Calculated properties

HSE06 on r²SCAN geometries run on amorphous In-Zn-O with In:Zn = 1:5, Zn atom (bonded to 4 O; 3.92 Å from the defect) at interstitial H (charge -1; as H on metal; nearest metals In at 1.8 Å, Zn at 1.8 Å, Zn at 2.8 Å, Zn at 2.9 Å and Zn at 3.0 Å) (remark: such values missed their lab check; a learned potential made the glass; usually not the lowest form at this charge) finished: C_Q(⁶⁷Zn) = -22.8 MHz
DFT-LDA run on cubic rocksalt (B1) Al₀.₆₇Sc₀.₃₃N with magnesium and silicon substituting 8.33% and 8.33% of the cations, respectively, σ = 0, single SQS configuration, Al₂₄Sc₁₆Si₄Mg₄N₄₈ (remark: the same calculation in HSE06 missed its lab check) finished: calculated band gap (counting any defect levels) = 1.14 eV
r²SCAN on HSE06 geometries run on wurtzite AlN in No. 186, Ge(Al)–Ti(Al), charge +1, spin 1/2, about Cs symmetry, nucleus: N with 3 Al at 1.87 to 1.90 Å and 1 Ti at 1.95 Å, 1.95 Å from the atom with the most spin, mean of 2 alike finished: ¹⁴N nuclear quadrupole coupling constant = -0.81 MHz, Voronoi atomic spin population ρ = 0.000 electrons
r2SCAN meta-GGA run on interstitial H near the interface of SiO2 on relaxed Si0.25Ge0.75(001), 8.7 Å deep in Si₀.₂₅Ge₀.₇₅ (interface 1), coordination 1 Ge + 1 Si in charge state +1, 1 Si in charge state -1 (remark: one site in one model; its depth differs with its charge; the same calculation in HSE06 missed its lab check) finished: +1/-1 trap level above the Si₀.₂₅Ge₀.₇₅ valence band edge = 0.24 eV
r²SCAN+rVV10 run on (101̄0) face of beta-Si₃N₄ carrying 4.5 NH₂ and 4.5 NH groups per square nanometer, etch step (*N)2SiF2 + HF(g) + H2O(g) → (*N)SiF3 + *NH + H2O(g) (HF breaking the Si-N back bond, with H2O as the proton's relay; once the site has reacted with 1 HF), supercell cross-section 1.32 nm² finished: highest occupied orbital energy ε_HOMO of the slab relative to E_vac (post-step, any volatile product removed) = -5.11 eV, slab LUMO energy vs. vacuum after reaction, with any gas-phase product removed = -0.94 eV, change in outward dipole moment per cell after the reaction step and removal of any gaseous product, relative to the surface before the step = -0.09 e Å
collision-limit rate theory on r²SCAN-D4//ωB97X-D3(BJ) run on gas-phase ligand exchange CuI + (CH₃)₃CNH₂ → Cu((CH₃)₃CNH) + HI (remark: the same calculation in ωB97M-V missed its lab check on rates; no saddle was found, and the real rate may be far lower; the pair may be trapped as a complex) finished: upper bound on log10 k_HPL at 100 °C (k in cm³/molecule/s) = -32.2, upper bound on log10 k_HPL at 200 °C (k in cm³/molecule/s) = -27.4, upper bound on log10 k_HPL at 300 °C (k in cm³/molecule/s) = -24.3, upper bound on log10 k_HPL at 400 °C (k in cm³/molecule/s) = -22.1
HSE06 on r²SCAN geometries run on amorphous In-Ga-O with In:Ga = 1:5, O atom (bonded to 3 Ga; 2.92 Å from the defect) at interstitial H (charge +1; as a hydroxyl; nearest metals Ga at 2.5 Å, Ga at 2.6 Å, In at 2.8 Å, Ga at 2.8 Å and Ga at 2.8 Å) (remark: such values missed their lab check; a learned potential made the glass; includes a lasting rearrangement of the glass) finished: C_Q (e²qQ/h) of ¹⁷O = 5.75 MHz
r2SCAN meta-GGA run on amorphous mixed oxide of indium, gallium and zinc in the atomic proportions 2:1:3, In atom (neighbours O at 2.11, 2.13, 2.17, 2.17, 2.21 and 2.24 Å; nearest metal Ga at 2.92 Å), defect-free quenched configuration #3 (remark: not checked against measurements; a learned potential made the glass) finished: initial-state In 1s core-level binding energy shift relative to the In average in the defect-free film = -0.13 eV
DD-r²SCAN run on cubic diamond (C), point defect Co(C), spin state with total moment 1 μB for defect charge 0 and 2 μB for defect charge -1 finished: ΔQ (0/-1) = 0.85 amu^½ Å, ΔR_max between charge states 0 and -1 = 0.09 Å
HSE06-D3//r²SCAN+rVV10 run on Hf(NMe2)4 adsorbed on fluorinated wurtzite ZnO(0001), with 5.6 bridging F per nm², coverage 0.92 per nm², intact (remark: not checked against measurements; the gap nearly closes, so it's sensitive to the cell and method; the slab has an unscreened polarization field; a bond of the surface opens) finished: adsorption energy E_ads (negative = exothermic) = -3.79 eV
HSE06 hybrid DFT run on corundum (Al₂O₃), C(O)–Zn(Al), charge +2, spin 1/2, about C1 symmetry, nucleus: O with 3 Al at 1.79 to 1.91 Å, 2.59 Å from the atom with the most spin finished: ¹⁷O principal hyperfine coupling constant (smallest in magnitude) = -10.9 MHz, principal component of A(¹⁷O) with the second-largest magnitude = -11.4 MHz, ¹⁷O HFC principal value Aii (greatest in magnitude) = -32.8 MHz, core contribution to the ¹⁷O Fermi contact term = 5.58 MHz
RPBE-D3//r²SCAN+rVV10 run on SiH3(NMe2) adsorbed on bare zinc-blende ZnS(110), molecular adsorption, coverage 0.82 nm⁻² (remark: the same calculation in r2SCAN+rVV10 missed its lab check) finished: adsorption energy E_ads (negative = exothermic) = -0.90 eV